Simulation summary

## zincite (zinc oxide), Ce incorporated on the Zn sublattice, charge +2, no free-carrier scattering, 1e20 defects/cm³, averaged over directions
PBEsol (partly with r²SCAN force constants) + T-matrix and Boltzmann transport results
remark: the same calculation in r2SCAN missed its lab check on dopants that give free carriers; the defect's scattering is probably a little low
loss of lattice thermal conductivity (LTC) at room temperature: 53 %
excess thermal resistivity at room temperature: 24 m K/kW

## zinc blende boron phosphide, Cu incorporated on the B sublattice, charge -2, no free-carrier scattering, 1e20 defects/cm³
PBEsol (partly with r²SCAN force constants) + T-matrix and Boltzmann transport results
remark: the same calculation in r2SCAN missed its lab check on dopants that give free carriers; from a small supercell, whose images affect the defect strongly
loss of lattice thermal conductivity (LTC) at room temperature: 68 %
excess thermal resistivity at room temperature: 4.3 m K/kW

## ZnInGaO4 (indium gallium zinc oxide) in R3m, Ce incorporated on the Ga sublattice, ordered model, charge +1, no free-carrier scattering, 1e20 defects/cm³, averaged over directions
r²SCAN + T-matrix and Boltzmann transport results
remark: this method missed its lab check on dopants that give free carriers; the defect's scattering is probably a little low; the real, disordered material conducts heat much less well; probably a little high, from the phonon mesh
loss of lattice thermal conductivity (LTC) at room temperature: 21 %
excess thermal resistivity at room temperature: 11 m K/kW

## zinc blende aluminum antimonide, N incorporated on the Sb sublattice, charge -1, 1 unpaired electron, no free-carrier scattering, 1e20 defects/cm³
PBEsol (partly with r²SCAN force constants) + T-matrix and Boltzmann transport results
remark: the same calculation in r2SCAN missed its lab check on dopants that give free carriers; the defect's scattering is probably a little low; leaves out scattering by the defect's spin or reorientation
loss of lattice thermal conductivity (LTC) at room temperature: 54 %
excess thermal resistivity at room temperature: 28 m K/kW